Computed values

r2SCAN predicts that a sheet of WMoTe4 (Cm) (3 layers) (remark: doubtful) has a conduction band minimum below the vacuum level of 3.88 eV.
SevenNet-l3i5 (machine-learned potential) predicts that the hexagonal LaYAl$_{6}$ (11$\bar{2}$0) surface (P$\bar{6}$m2) (slab thickness = 9.6 Å) has a surface formation energy of 0.84 J/m2.
SevenNet-0 (machine-learned potential) gives a neutral Si vacancy in Mn2FeSi (Fm-3m) (32-atom cell, from the pure elements) (remark: not the ground state) a ΔE$_{f}$ of 2.32 eV.
HSE06@PBE predicts that the anatase hafnium oxide (110) surface (slab thickness = 7.1 Å) has an ionization energy of 7.19 eV.
PBE predicts that tetragonal Sc$_{2}$PBrCl$_{2}$ (P4/mmm) has a formation energy from the elements of -1.51 eV atom⁻¹.
rigid-ion Morse (force field) gives rhombohedral ScZnAlO$_{4}$ (R3m) a compression modulus of 201 GPa.
MACE-MPA-0 (machine-learned potential) gives tetragonal Si$_{3}$Ge (P$\bar{4}$m2) a volume per atom of 21.1 Å^3/atom.
r2SCAN+D4 gives a freestanding sheet of AlBN$_{2}$ a conduction band minimum below the vacuum level of 1.67 eV.